Simulation summary

At the DFT (r2SCAN) level, a neutral oxygen-site vacancy in Al<sub>2</sub>BAs<sub>2</sub>O<sub>8</sub>(AsO<sub>4</sub>) (space group #5) shows a change of the net moment by a vacancy of 0.00 μB.
According to r2SCAN+rVV10, the (101) surface plane of LiCd<sub>2</sub>InTe<sub>4</sub> (lithium cadmium indium telluride) (space group #121) has a surface energy of 0.45 J/m².